Calculated properties

crystal; space group; functional; shear modulus of elasticity [GPa]; elastic modulus [GPa]
Ti₇Mn₈Sn₅; I4/m, #87; r²SCAN; 40; 106
CsAuGeS₄; P4₂/mnm, #136; r²SCAN; 5; 13
manganese tetraboride; Pnnm, #58; r²SCAN; 263; 602
La4CoFeTi2Ge2N6; P-4m2; r²SCAN; 63; 158
aluminum arsenate; I4̄, #82; r2SCAN+rVV10; 18; 44
ThFe; Cmcm, #63; r²SCAN; 23; 62
Sc2ZrCoPd8; P4/mmm; r²SCAN; 74; 192
Fe₂Ru₃Ge; R3̄m, #166; r²SCAN; 37; 105